CdIn2Se2Te2 (space group C2) by MACE-MPA-0 (machine-learned potential) → average volume per atom 34.0 Å^3/atom
Al4B3P7 (space group Cm), +0.5% biaxial strain in the (001) plane by GGA-PBE → average volume per atom 16.7 Å^3/atom
O6Pb2RuTi (space group Pmm2, #25), +1.6% isotropic strain within the (001) plane by MACE-MPA-0 (machine-learned potential) → average volume per atom 13.0 Å^3/atom
Co2SbAsS2 (space group P21) by GGA-PBE → average volume per atom 15.6 Å^3/atom